Calculated properties

With r2SCAN meta-GGA, we obtain for manganese selenide [P-43m] a largest site-resolved magnetic moment of 4.45 μB and a spontaneous magnetization of 1.04 T.